Computed values

crystal; system; functional; remark; result
H-terminated Si(100)-(2×1), one H per dimer atom; "etch step (*Ge)2(*GeH)SiH + HCl(g) → (*Ge)(*GeH)SiHCl + *GeH (HCl breaking the Si-Ge back bond; Ge in place of three of the site's Si neighbours), 1.18 nm² surface cell"; ωB97M-V//r2SCAN+rVV10; "r2SCAN+rVV10 missed its lab check on barriers; a lower path may exist; other bonds change too"; "activation energy Ea, referenced to the adsorbed state 1.41 eV; relative energy of the transition state, with the separated reactants as zero 1.22 eV; effective barrier, defined as the largest rise from any state to a later state 1.42 eV"
amorphous Al₂O₃ with 7.2 OH/nm²; "reaction O-H* + Mo(NtBu)2(NMe2)2 → O-Mo(NtBu)2(NMe2)* + HNMe2 (Mo(NtBu)2(NMe2)2 = bis(tert-butylimido)bis(dimethylamido)molybdenum) at a full inhibitor layer of ethanol (bound by EtOH + OH* → C2H5O* + H2O; 5.4 per nm²), 1.11 nm² supercell"; r2SCAN+rVV10; "not checked against measurements; a surface atom is drawn up, over an unknown barrier; an unconfirmed saddle; crowded by its periodic images; one patch of a glass that a learned potential made; the slab has a lower form"; activation energy Ea referenced to the adsorbed state 2.72 eV
β-Si3N4(0001) with 6.0 NH2 and 6.0 NH per nm²; etch step (*N)2(*NH)Si(OH) + HF(g) + H2O(g) → (*N)2(*NH)SiF + H2O(g) + H2O(g) (HF replacing OH, with H2O as the proton's relay), 1.50 nm² cell; HSE06-D3(BJ)//r2SCAN+rVV10 with a ωB97M-V cluster correction; "r2SCAN+rVV10 missed its lab check on barriers; a higher saddle may lie on the way"; "forward barrier from the adsorbed state 1.74 eV; transition-state energy minus the sum of the isolated reactant energies 0.53 eV; transition-state energy relative to the adsorbed products 1.72 eV"
hydroxylated α-cristobalite SiO₂(101) with 4.9 single silanols per nm²; "reaction O-SiMe2(NMe2)* + HCOOH → O-SiMe2(O2CH)* + HNMe2 (co-reactant's ligand exchange; following O-H* + SiMe2(NMe2)2 → O-SiMe2(NMe2)* + HNMe2; the grafted Si is bonded to one O of the surface), 1.63 nm² surface cell"; rev-vdW-DF2//r2SCAN+rVV10; "r2SCAN+rVV10 missed its lab check on barriers; the saddle may be that of another motion"; "Ea (relative to the adsorbed state) 0.39 eV; ΔE‡ measured from the infinitely separated reactants 0.19 eV; barrier for the back reaction of the adsorbed products 0.80 eV; Ea,overall incl. desorption (largest energy increase from any state to a later one) 0.39 eV"
H-terminated Ge(100)-(2×1), one H per surface dimer atom; reaction Ge-H* + BCl3 → Ge-Cl* + BHCl2, 1.28 nm² supercell; ωB97M-V//r2SCAN+rVV10; r2SCAN+rVV10 missed its lab check on barriers; "activation energy Ea referenced to the adsorbed state 0.46 eV; transition-state level, with the zero of energy at the separated reactants 0.22 eV"
bare TiN(100) surface; "reaction [C2H3O2]* + MoCl5 → Cl* + [C2H3O2]MoCl4* at a full inhibitor layer of acetic acid (bound by AcOH → C2H3O2* + ½ H2; 5.6 per nm²), 1.78 nm² supercell"; rev-vdW-DF2//r2SCAN+rVV10; "not checked against measurements; from a constrained structure, not a true saddle; the adsorbed precursor is ionized, so this holds only at about one per cell"; activation energy Ea referenced to the adsorbed state 0.89 eV
hydroxylated (1̄11) surface of monoclinic ZrO₂, with 4.5 bridging OH groups per nm²; reaction O-H* + HfCp(NMe2)3 → O-Hf(C5H5)(NMe2)2* + HNMe2 (HfCp(NMe2)3 = (cyclopentadienyl)tris(dimethylamido)hafnium), 1.33 nm² supercell; r2SCAN+rVV10; "this method missed its lab check on barriers; a lower, reacted state exists; includes a rearrangement of the surface"; activation energy Ea referenced to the adsorbed state 0.10 eV
amorphous WO₃ with 4.1 OH/nm² (model of the native oxide on W); reaction Mo(C6H6)2 → C12H11Mo* + H* (by C-H scission), 1.46 nm² supercell; r2SCAN+rVV10; "this method missed its lab check on barriers; a higher saddle may lie on the way; a lower path may exist; an electron probably moves on adsorption; may be too low, as electrons probably enter the slab's coarsely sampled conduction band; one patch of a glass that a learned potential made; the adsorbed molecule is an ion; the path was followed in a higher electronic state"; activation energy Ea referenced to the adsorbed state 1.77 eV
otherwise H-terminated Si(001)-(2×1) with rebonded SB steps; reaction CH3* + H* → CH4(g) (recombinative desorption) at two neighbouring rebonded atoms at a step's foot (Ge-CH3 and Ge-H), 4.73 nm² surface cell; RPBE//r2SCAN+rVV10; "r2SCAN+rVV10 missed its lab check on barriers; a state with two lone dangling bonds may have a lower, spin-polarized form"; "ΔE‡ 2.27 eV; barrier for the back reaction of the adsorbed products 1.33 eV"
Mo(110) with 3.6×10¹⁴ cm⁻² F adsorbed on the terrace; etch step *MoO2F + *F → MoO2F2(g) (the Mo is an adatom, and takes F from the terrace), 1.12 nm² surface cell; r2SCAN+rVV10; not checked against measurements; "activation energy from the initial state 0.76 eV; ETS − E_products(ads) 0.40 eV; Ea,overall (largest rise from any state to a later one, incl. desorption) 4.72 eV"
otherwise H-covered 4H-SiC(112̄0); reaction CH3* + H* → CH4(g) (recombinative desorption) at two bonded surface atoms (Si-CH3 and C-H), 1.07 nm² surface cell; ωB97M-V//r2SCAN+rVV10; r2SCAN+rVV10 missed its lab check on barriers; "ΔE‡ 3.69 eV; barrier for the back reaction of the adsorbed products 1.04 eV"
otherwise clean Si(001)-2×1, with one Sn atom just under the site; reaction H* + H* → H2(g) (recombinative desorption) at neighbouring atoms of two dimers in one row (Si-H and Si-H), 2.36 nm² cell; r2SCAN+rVV10; this method missed its lab check on barriers; "ΔE‡ 2.03 eV; barrier for the back reaction of the adsorbed products 0.25 eV"